compound	symmetry	case	functional	remark	result
pristine Cu₂O (111) facet	-	C atom (bonded to O and 2 C) of intact adsorbed hexafluoroacetylacetone (enol), surface coverage 0.81 nm⁻²	r²SCAN ΔSCF on r²SCAN+rVV10 geometries	not checked against measurements; another termination may be more stable; the surface is metastable, as it has a lower form; includes a rearrangement of the slab; at best metastable, as a reacted form is lower	initial-state part of the C 1s shift (relative to C bonded to O and 2 C in gaseous Hhfac, 1.31, 1.36 and 1.52 Å from its heavy neighbours) -0.52 eV
bare Ta(110)	-	C atom (in CH3Al; bonded to 3 H and Al) of the adsorbed product of the step AlMe2* → AlMe* + Me* (earlier: AlMe3 monomer dissociates at its bond to Me), coverage 0.81 per nm²	r²SCAN ΔSCF on r²SCAN+rVV10 geometries	not checked against measurements; the product may have lower forms	initial-state part of the C 1s shift (relative to C bonded to 3 H and Al in gaseous AlMe3, after adding the adsorbate-free surface's work function) 0.96 eV
aminated m-HfO₂(001) (3.8 μ-NH₂ nm⁻², 3.8 μ-OH nm⁻²)	-	C atom (in C5H7O2; bonded to O and 2 C; one of 2 alike) of reacted acetylacetone (enol) (split into C5H7O2 (on Hf) and H (on N)), surface coverage 0.95 nm⁻²	r²SCAN ΔSCF on r²SCAN+rVV10 geometries	not checked against measurements; the surface is metastable, as it has a lower form; other products may be lower	initial-state part of the C 1s shift (relative to C bonded to O and 2 C in gaseous Hacac, C-O 1.25 Å, C-C 1.43 to 1.50 Å) 0.62 eV
wurtzite AlN	P63mc	C on N's site next to C on N's site, charge 0, atom: C with 4 Al at 1.93 to 2.00 Å, part of the defect	r²SCAN ΔSCF	such values missed their lab check	C 1s initial-state CLS vs. C_N (q = -1) 2.91 eV
clean W(110)	-	C atom (bonded to 3 H and N; one of 8 alike) of intact adsorbed Hf(NMe2)4, surface coverage 0.88 nm⁻²	r²SCAN ΔSCF on r²SCAN+rVV10 geometries	not checked against measurements; at best metastable, as a reacted form is lower	initial-state part of the C 1s shift (relative to C bonded to 3 H and N in gaseous Hf(NMe2)4, a mean over 8 such atoms, after adding the adsorbate-free surface's work function) 1.94 eV
clean Mo(110)	-	C atom (in CH3Al; bonded to 3 H and Al) of reacted AlMeCl2 (split into CH3Al (on Mo) and 2 × Cl (on Mo)), surface coverage 0.89 nm⁻²	r²SCAN ΔSCF on r²SCAN+rVV10 geometries	not checked against measurements; other products may be lower	initial-state part of the C 1s shift (relative to C bonded to 3 H and Al in gaseous AlMeCl2, after adding the adsorbate-free surface's work function) -0.30 eV
Ru(0001), with a full layer of H in fcc hollows	-	C atom (in a molecule with no bond to the surface; bonded to H, 2 C and Hf; one of 5 alike) of intact adsorbed HfCp(NMe2)3, coverage 0.99 per nm²	r²SCAN ΔSCF on r²SCAN+rVV10 geometries	not checked against measurements; at best metastable, as a reacted form is lower	initial-state part of the C 1s shift (relative to C bonded to H, 2 C and Hf in gaseous HfCp(NMe2)3, after adding the adsorbate-free surface's work function) 0.75 eV
hydroxyl-covered hexagonal La₂O₃(0001) bearing 10.0 OH groups per square nanometer	-	C atom (in C9H24N3Zr; bonded to 3 H and C; one of 3 alike) of the adsorbed product of the step O-H* + Zr(NEtMe)4 → O-Zr(NEtMe)3* + HNEtMe, surface coverage 0.83 nm⁻²	r²SCAN ΔSCF on r²SCAN+rVV10 geometries	not checked against measurements; one of several forms of this termination; the surface is metastable, as it has a lower form; the product may have lower forms	initial-state part of the C 1s shift (relative to C bonded to 3 H and C in gaseous Zr(NEtMe)4) -0.42 eV